Computed values

bimolecular oxidative-addition reaction between Ni(PF3)3(g) and HCl(g) producing NiHCl(PF3)3(g); ωB97X-D3(BJ) (remark: the path may end in a higher isomer of the product); net atomic charge of Ni in the product from Hirshfeld population analysis -0.15 e
the gas-phase oxidative addition NiCl2 + HCl → NiHCl3; ωB97X-D3(BJ) (remark: a species has a lower, rearranged form); net atomic charge of Ni in the product from Hirshfeld population analysis 0.22 e
gas-phase insertion reaction of SiH2 with NiCl2 giving Ni(SiH2Cl)Cl; ωB97X-D3(BJ) (remark: a species has a lower, rearranged form; the bond is only partly broken in the product); net atomic charge of Ni in the product from Hirshfeld population analysis 0.04 e; net atomic charge of Si in the product from Hirshfeld population analysis 0.34 e
bimolecular oxidative-addition reaction between Ni(CO)3(g) and SiH4(g) producing NiH(SiH3)(CO)3(g); ωB97X-D3(BJ) (remark: a species has a lower, rearranged form); net atomic charge of Ni in the product from Hirshfeld population analysis -0.07 e